Calculated properties

CH3CC adsorbed on the Al/Ni-terminated NiAl(110) surface | rev-vdW-DF2 | minimum bond length from adsorbed-species carbon to surface nickel: 1.93 Å | minimum bond length from adsorbed-species carbon to surface aluminum: 1.98 Å | maximum C-C bond length within the adsorbate: 1.50 Å | intra-adsorbate C–H bond length: 1.10 Å
interstitial F in amorphous In-Ga-Zn oxide (In:Ga:Zn = 1:2:1), at a site where it rests at charge -1 as a fluoride ion, with F bonded to Ga at 2.18 Å, In at 2.19 Å, Zn at 2.49 Å, Fermi level at the conduction band minimum, against ½F2 | r2SCAN (remark: a learned potential made the glass; not checked against measurements; one site in one model) | defect formation energy, q = -1: -3.05 eV
clean Ru(0001), reaction [C5H6O2]H* + Hf(NMe2)4 → [C5H6O2]Hf(NMe2)3* + HNMe2 (Hf(NMe2)4 = tetrakis(dimethylamido)hafnium) at a full inhibitor layer of acetylacetone (enol) (bound by Hacac → C5H7O2* + ½ H2; 2.5 per nm²), less one molecule per cell,, A = 1.57 nm² per cell | r2SCAN+rVV10 (remark: not checked against measurements) | E(adsorbed products) − E(separated reactants): -1.71 eV
polar orthorhombic (Pca21) HfO2 with Sc on 12.5% of the cation sites and Nb on 12.5% of the cation sites, stress-free, one quasi-random Hf24Sc4Nb4O64 cell | LDA | average clamped static dielectric constant: 23.0 | ε_aa(0) at fixed strain, a being the long axis: 20.9 | ε_22^S (static): 25.4 | clamped static relative permittivity along the polar axis c: 22.9
the gas-phase ligand exchange Al(CH3)2Cl + Si2H6 → AlH(CH3)2 + SiH3SiH2Cl | PBE0-D3(BJ)//ωB97X-D3(BJ) (remark: not checked against measurements) | ΔH_rxn at 298 K: 86.9 kJ mol⁻¹
amorphous InGaZnO4, O atom (bonded to 2 Ga and 1 Zn; 2.60 Å from the defect) at an O vacancy (charge +2; the missing O was bonded to 3 In and 1 Ga; nearest metals In at 2.1 Å, Ga at 2.3 Å, In at 2.5 Å, In at 3.0 Å and Ga at 3.3 Å) | r2SCAN (remark: not checked against measurements; a learned potential made the glass; includes a lasting rearrangement of the glass; without the cell's charged background, about 0.2 eV higher per unit of positive charge; with the core hole its sign may differ) | initial-state O 1s core-level binding energy shift relative to the O average in the defect-free film: -0.10 eV | ΔE_B(O 1s, initial state) with respect to the same site in the defect-free cell: 0.23 eV
amorphous indium gallium zinc oxide with an atomic ratio of In:Ga:Zn = 4:1:1, In atom (bonded to 5 O; to 6 O without the defect; 2.49 Å from the defect) at interstitial H (charge -1; as a hydroxyl; nearest metals In at 2.4 Å, Zn at 2.5 Å, In at 2.5 Å, In at 2.8 Å and In at 2.9 Å) | HSE06 on r2SCAN geometries (remark: such values missed their lab check, which had only other elements; a learned potential made the glass; metals trap two of the electrons, and in HSE06 such forms are almost never as stable as charge +1; includes a lasting rearrangement of the glass; the sign means little, as η is near 1) | ¹¹⁵In quadrupole coupling C_Q (eQV_zz/h): -195 MHz
AlN(0001), with NH2 on three in four of the top Al atoms and NH3 on the rest, pyridine adsorbed, 1.00 nm² cell, gas at 10 Pa | transition-state theory on ωB97M-V//r2SCAN+rVV10 (remark: not checked against measurements; the polar slab has an unscreened field) | log10(θ) at adsorption-desorption equilibrium for the intact molecule, 250 °C, reactions ignored: -6.7
monoclinic HfO2 (space group P21/c), Mg on Hf's site next to interstitial H, charge 0, spin 1/2, about C1 symmetry, nucleus: Mg with 6 O at 2.04 to 2.31 Å and 1 H at 2.09 Å, part of the defect, 2.56 Å from the atom with the most spin | r2SCAN on HSE06 geometries (remark: this charge is never the stable one) | C_Q(²⁵Mg): -4.77 MHz | Voronoi atomic spin population ρ: 0.001 electrons
gas-phase silylation reaction Hf(CH3O)4 + Si2H6 → Hf(CH3O)3(SiH3) + SiH3OCH3 | transition-state theory with Eckart tunneling on ωB97M-V//ωB97X-D3(BJ) (remark: not checked against measurements) | log10 rate constant (cm3 molecule-1 s-1, 100 °C, high-P limit): -26.6 | log10 rate constant (cm3 molecule-1 s-1, 200 °C, high-P limit): -24.1 | log10 rate constant (cm3 molecule-1 s-1, 300 °C, high-P limit): -22.4 | log10 rate constant (cm3 molecule-1 s-1, 400 °C, high-P limit): -21.1
a-SiO2 with 4.1 OH/nm², reaction O-H* + SiH4 → O-SiH3* + H2 (first ligand exchange), A = 1.45 nm² per surface cell | r2SCAN+rVV10 (remark: one patch of a glass that a learned potential made) | lower-bound estimate of the transition structure's imaginary frequency: 1025 cm-1
α-PbO2-type TiO2 with 1 Si for Ti in 16 formula units, stress-free, space group C2 | r2SCAN+rVV10 (remark: not checked against measurements; the α-PbO2-type cell's phonons weren't tested) | shortest lattice parameter: 4.510 Å | middle lattice parameter: 4.861 Å | largest of the lattice constants a, b and c: 5.462 Å | formula unit volume V_fu: 29.93 Å^3 | max. displacement from ideal site: 0.17 Å
clean Mo(110), reaction MoCl5 → MoCl4* + Cl*, A = 1.12 nm² per cell | r2SCAN+rVV10 (remark: not checked against measurements) | E(adsorbed products) − E(separated reactants): -7.56 eV
wurtzite ZnO with Se on 2.08% of the anion sites, stress-free, Zn48O47Se cell | LDA (remark: not checked against measurements) | kt²: 7.3 %
amorphous indium gallium zinc oxide with an atomic ratio of In:Ga:Zn = 2:1:3, O atom (bonded to 1 In and 3 Zn; 3.35 Å from the defect) at interstitial H (charge +1; as a hydroxyl; nearest metals Zn at 2.3 Å, Zn at 2.3 Å, Zn at 2.7 Å, Zn at 2.7 Å and Ga at 2.8 Å) | r2SCAN (remark: not checked against measurements; a learned potential made the glass; without the cell's charged background, about 0.2 eV higher per unit of positive charge; with the core hole its sign may differ) | initial-state O 1s core-level binding energy shift relative to the O average in the defect-free film: 0.15 eV | ΔE_B(O 1s, initial state) with respect to the same site in the defect-free cell: 0.42 eV
NH2/NH-terminated amorphous Si3N4 (4.3 NH2/nm², 4.3 NH/nm²), reaction [C5H7O2]* + RuO4 → [C5H7O2]O2RuO2* at a full inhibitor layer of acetylacetone (enol) (bound by Hacac + NH2* → C5H7O2* + NH3; 3.4 per nm²), less one molecule per cell,, in-plane cell area 1.16 nm², pressure of the gas 10 Pa | transition-state theory on HSE06-D3(BJ)//r2SCAN+rVV10 (remark: not checked against measurements; an unconfirmed saddle; its edge-sharing tetrahedra may be unusually reactive; one patch of a glass that a learned potential made; the product can fall back, so it assumes a further step that takes 1 s; the slab has a lower form; with estimated vibrations) | log10 of the net rate per site in s⁻¹ at 150 °C, for this reaction in the absence of competing ones: 2.4 | log10 of the net rate per site in s⁻¹ at 250 °C, for this reaction in the absence of competing ones: 2.0 | log10 of the net rate per site in s⁻¹ at 350 °C, for this reaction in the absence of competing ones: 1.8
Cl-covered Si(110), band of the antisymmetric Si-Cl stretch of Cl bonded to Si (2 modes per cell) at the reacting site after the step SiCl2(g) + Cl* → SiCl3* (at a surface Si atom), 1.3 nm² cell | PBEsol (remark: not checked against measurements; the product may have lower forms) | infrared band strength per cell for out-of-plane polarisation: 0.1 km/mol
amorphous In-Ga-Zn oxide (In:Ga:Zn = 5:1:3), O atom (bonded to 2 In and 2 Zn; 3.85 Å from the defect) at interstitial H (charge +1; as a hydroxyl; nearest metals Zn at 2.4 Å, In at 2.7 Å, Ga at 2.8 Å, In at 2.8 Å and Zn at 3.0 Å) | r2SCAN (remark: not checked against measurements; a learned potential made the glass; without the cell's charged background, about 0.2 eV higher per unit of positive charge; with the core hole its sign may differ) | initial-state O 1s core-level binding energy shift relative to the O average in the defect-free film: 0.49 eV | ΔE_B(O 1s, initial state) with respect to the same site in the defect-free cell: 0.30 eV
gaseous Cu(hfac), name: (hexafluoroacetylacetonato)copper | r2SCAN-D4//ωB97X-D3(BJ) (remark: not checked against measurements; the double hybrid and the other functionals disagree) | IE_v: 8.71 eV | adiabatic ionization energy (AIE): 8.38 eV
hydroxylated m-ZrO2(-111) with 4.5 bridging OH/nm², reaction O-H* + Hf(NMe2)4 → O-Hf(NMe2)3* + HNMe2 (Hf(NMe2)4 = tetrakis(dimethylamido)hafnium) at a full inhibitor layer of (dimethylamino)trimethylsilane (bound by SiMe3(NMe2) + H* → SiC3H9* + C2H7N; 3.0 per nm²), less one molecule per cell,, A = 1.33 nm² per cell | optB88-vdW//r2SCAN+rVV10 (remark: not checked against measurements) | transition-state level, with the zero of energy at the separated reactants: -0.49 eV | energy barrier with respect to the adsorbed state: 0.46 eV | shift of the transition-state energy by the inhibitor, inhibited less uninhibited surface, each at its best site: 1.73 eV | E(adsorbed products) − E(separated reactants): -1.29 eV | ΔE_rxn (separated reactants → separated products): -1.32 eV
a (111) superlattice of perovskite SrTiO3 and BaTiO3, 1 and 1 cation planes in turn, stress-free | r2SCAN+rVV10 (remark: not checked against measurements) | energy with respect to 0.5 SrTiO3 + 0.5 BaTiO3 in their perovskite phases: 47.8 meV per formula unit
180° polarization domain wall on (10-10) in wurtzite-structure MgS, IDB* (zigzag) inversion domain wall, biaxial strain +3% normal to the polar axis | PBEsol (remark: not checked against measurements) | domain wall energy: 59.3 mJ/m² | Peierls barrier of the domain wall per unit area: 100.1 mJ/m² | ΔP between the adjacent domains: 91.9 μC/cm²
free-standing (100) slab of tetragonal (P42/nmc) Hf0.5Zr0.5O2 with 8 cation layers, clean (1×2) surface unit cell, Hf planes alternating with Zr planes, indexed to a 3.6 × 3.6 × 5.2 Å bulk cell | r2SCAN on r2SCAN+rVV10 geometries (remark: not checked against measurements; the film left that phase as it relaxed, and what it became depends on the search) | surface excess energy per unit area relative to the parent crystal, averaged over both sides: 1.322 J/m² | energy difference E − E_m (m: bulk monoclinic P21/c phase): 496.3 meV per cation | magnitude of the vacuum-level step across the film: 0.00 eV
gaseous ZnO, name: zinc monoxide | binary-encounter-Bethe (BEB) theory on Hartree-Fock orbitals with an ωB97M-V threshold (remark: not checked against measurements; its ionization threshold is unsure; spin-contaminated) | Maxwellian electron-impact ionization rate coefficient at T_e = 2 eV: 1.8e-16 m³/s | Maxwellian electron-impact ionization rate coefficient at T_e = 3 eV: 1.2e-15 m³/s | Maxwellian electron-impact ionization rate coefficient at T_e = 5 eV: 6.4e-15 m³/s | Maxwellian electron-impact ionization rate coefficient at T_e = 10 eV: 3e-14 m³/s